According to binary-encounter-Bethe (BEB) theory on Hartree-Fock orbitals with an ωB97M-V threshold, gaseous Si(NH2)(NMe2)2 (name: amidobis(dimethylamido)silicon) (remark: not checked against measurements) has an electron-impact total ionization cross section (TICS) at 8 eV of 0.393 Å², an electron-impact total ionization cross section (TICS) at 10 eV of 0.870 Å², an electron-impact total ionization cross section (TICS) at 12 eV of 1.72 Å², an electron-impact total ionization cross section (TICS) at 15 eV of 3.43 Å², an electron-impact total ionization cross section (TICS) at 20 eV of 7.71 Å² and an electron-impact total ionization cross section (TICS) at 30 eV of 14.4 Å². At the binary-encounter-Bethe (BEB) theory on Hartree-Fock orbitals with an ωB97M-V threshold level, gaseous IrH(chd) (name: (1,3-cyclohexadiene)hydridoiridium) (remark: not checked against measurements; Hartree-Fock's electronic state may differ from DFT's) shows an electron-impact total ionization cross section (TICS) at 8 eV of 0.0929 Å², an electron-impact total ionization cross section (TICS) at 10 eV of 0.673 Å², an electron-impact total ionization cross section (TICS) at 12 eV of 1.87 Å², an electron-impact total ionization cross section (TICS) at 15 eV of 4.24 Å², an electron-impact total ionization cross section (TICS) at 20 eV of 8.62 Å² and an electron-impact total ionization cross section (TICS) at 30 eV of 14.9 Å². At the binary-encounter-Bethe (BEB) theory on Hartree-Fock orbitals with an ωB97M-V threshold level, gaseous ZrCl(NMe2)2 (name: chlorobis(dimethylamido)zirconium) (remark: not checked against measurements; Hartree-Fock's electronic state may differ from DFT's) shows an electron-impact total ionization cross section (TICS) at 8 eV of 0.483 Å², an electron-impact total ionization cross section (TICS) at 10 eV of 1.00 Å², an electron-impact total ionization cross section (TICS) at 12 eV of 1.90 Å², an electron-impact total ionization cross section (TICS) at 15 eV of 4.16 Å², an electron-impact total ionization cross section (TICS) at 20 eV of 9.02 Å² and an electron-impact total ionization cross section (TICS) at 30 eV of 16.0 Å². According to binary-encounter-Bethe (BEB) theory on Hartree-Fock orbitals with an ωB97M-V threshold, gaseous Nb(SH)4 (name: tetrakis(sulfanyl)niobium) (remark: not checked against measurements; Hartree-Fock's electronic state may differ from DFT's) has an electron-impact total ionization cross section (TICS) at 8 eV of 0.0154 Å², an electron-impact total ionization cross section (TICS) at 10 eV of 0.329 Å², an electron-impact total ionization cross section (TICS) at 12 eV of 1.18 Å², an electron-impact total ionization cross section (TICS) at 15 eV of 4.17 Å², an electron-impact total ionization cross section (TICS) at 20 eV of 9.23 Å² and an electron-impact total ionization cross section (TICS) at 30 eV of 15.2 Å². According to binary-encounter-Bethe (BEB) theory on Hartree-Fock orbitals with an ωB97M-V threshold, gaseous Y(EtCp) (name: (ethylcyclopentadienyl)yttrium) (remark: not checked against measurements; Hartree-Fock's electronic state may differ from DFT's; a ground state's spin is unsure) has an electron-impact total ionization cross section (TICS) at 8 eV of 2.74 Å², an electron-impact total ionization cross section (TICS) at 10 eV of 4.57 Å², an electron-impact total ionization cross section (TICS) at 12 eV of 6.34 Å², an electron-impact total ionization cross section (TICS) at 15 eV of 8.50 Å², an electron-impact total ionization cross section (TICS) at 20 eV of 12.4 Å² and an electron-impact total ionization cross section (TICS) at 30 eV of 17.6 Å². At the binary-encounter-Bethe (BEB) theory on Hartree-Fock orbitals with an ωB97M-V threshold level, gaseous W(NtBu)2(NMe2) (name: bis(tert-butylimido)(dimethylamido)tungsten) (remark: not checked against measurements; Hartree-Fock's electronic state may differ from DFT's) shows an electron-impact total ionization cross section (TICS) at 8 eV of 0.116 Å², an electron-impact total ionization cross section (TICS) at 10 eV of 0.490 Å², an electron-impact total ionization cross section (TICS) at 12 eV of 1.64 Å², an electron-impact total ionization cross section (TICS) at 15 eV of 4.58 Å², an electron-impact total ionization cross section (TICS) at 20 eV of 12.5 Å² and an electron-impact total ionization cross section (TICS) at 30 eV of 24.4 Å². According to binary-encounter-Bethe (BEB) theory on Hartree-Fock orbitals with an ωB97M-V threshold, gaseous BH(OiPr) (name: hydrido(isopropoxo)boron) (remark: not checked against measurements) has an electron-impact total ionization cross section (TICS) at 8 eV of 0.0577 Å², an electron-impact total ionization cross section (TICS) at 10 eV of 0.344 Å², an electron-impact total ionization cross section (TICS) at 12 eV of 0.596 Å², an electron-impact total ionization cross section (TICS) at 15 eV of 1.23 Å², an electron-impact total ionization cross section (TICS) at 20 eV of 3.50 Å² and an electron-impact total ionization cross section (TICS) at 30 eV of 7.21 Å². At the binary-encounter-Bethe (BEB) theory on Hartree-Fock orbitals with an ωB97M-V threshold level, gaseous InMe2(OPh) (name: dimethyl(phenoxo)indium) (remark: not checked against measurements) shows an electron-impact total ionization cross section (TICS) at 8 eV of 0.0808 Å², an electron-impact total ionization cross section (TICS) at 10 eV of 0.786 Å², an electron-impact total ionization cross section (TICS) at 12 eV of 1.82 Å², an electron-impact total ionization cross section (TICS) at 15 eV of 3.91 Å², an electron-impact total ionization cross section (TICS) at 20 eV of 8.81 Å² and an electron-impact total ionization cross section (TICS) at 30 eV of 16.0 Å². At the binary-encounter-Bethe (BEB) theory on Hartree-Fock orbitals with an ωB97M-V threshold level, gaseous Mn(EtCp) (name: (ethylcyclopentadienyl)manganese) (remark: not checked against measurements; Hartree-Fock's electronic state may differ from DFT's) shows an electron-impact total ionization cross section (TICS) at 8 eV of 0.400 Å², an electron-impact total ionization cross section (TICS) at 10 eV of 1.55 Å², an electron-impact total ionization cross section (TICS) at 12 eV of 2.74 Å², an electron-impact total ionization cross section (TICS) at 15 eV of 4.55 Å², an electron-impact total ionization cross section (TICS) at 20 eV of 8.41 Å² and an electron-impact total ionization cross section (TICS) at 30 eV of 14.1 Å². At the binary-encounter-Bethe (BEB) theory on Hartree-Fock orbitals with an ωB97M-V threshold level, gaseous SrH (name: strontium monohydride) (remark: not checked against measurements) shows an electron-impact total ionization cross section (TICS) at 8 eV of 2.32 Å², an electron-impact total ionization cross section (TICS) at 10 eV of 3.86 Å², an electron-impact total ionization cross section (TICS) at 12 eV of 5.16 Å², an electron-impact total ionization cross section (TICS) at 15 eV of 6.43 Å², an electron-impact total ionization cross section (TICS) at 20 eV of 7.45 Å² and an electron-impact total ionization cross section (TICS) at 30 eV of 7.81 Å². According to binary-encounter-Bethe (BEB) theory on Hartree-Fock orbitals with an ωB97M-V threshold, gaseous PdCp (name: (cyclopentadienyl)palladium) (remark: not checked against measurements; Hartree-Fock's electronic state may differ from DFT's; a structure keeps a stray imaginary mode) has an electron-impact total ionization cross section (TICS) at 8 eV of 0.346 Å², an electron-impact total ionization cross section (TICS) at 10 eV of 1.30 Å², an electron-impact total ionization cross section (TICS) at 12 eV of 2.21 Å², an electron-impact total ionization cross section (TICS) at 15 eV of 4.00 Å², an electron-impact total ionization cross section (TICS) at 20 eV of 7.42 Å² and an electron-impact total ionization cross section (TICS) at 30 eV of 12.3 Å². According to binary-encounter-Bethe (BEB) theory on Hartree-Fock orbitals with an ωB97M-V threshold, gaseous Y(SH) (name: (sulfanyl)yttrium) (remark: not checked against measurements; Hartree-Fock's electronic state may differ from DFT's) has an electron-impact total ionization cross section (TICS) at 8 eV of 1.20 Å², an electron-impact total ionization cross section (TICS) at 10 eV of 2.50 Å², an electron-impact total ionization cross section (TICS) at 12 eV of 3.95 Å², an electron-impact total ionization cross section (TICS) at 15 eV of 5.84 Å², an electron-impact total ionization cross section (TICS) at 20 eV of 8.06 Å² and an electron-impact total ionization cross section (TICS) at 30 eV of 10.0 Å².